Computed values

According to DFT (r2SCAN), Cr on Ga's site at the As core of the 30° Shockley partial in GaAs (F-43m) (Burgers vector 1/6⟨112⟩, line along ⟨110⟩, glide plane (111), core structure: glide set, with its core atoms paired along the line, one defect per 16.0 Å of line) (remark: not checked against measurements; includes the potential of a charged line, which depends on the cell) has a core-site defect level (0/-1) above bulk Ev of 0.22 eV.
According to DFT (r2SCAN), interstitial H at the Lomer edge dislocation in Si (Fd-3m) (Burgers vector 1/2⟨110⟩, line along ⟨110⟩, glide plane (001), core structure: 5/7 ring, one defect per 15.4 Å of line) (remark: not checked against measurements; the crystal between the cell's cores is strongly sheared) has a bulk defect level (+1/-1) above Ev of 0.56 eV.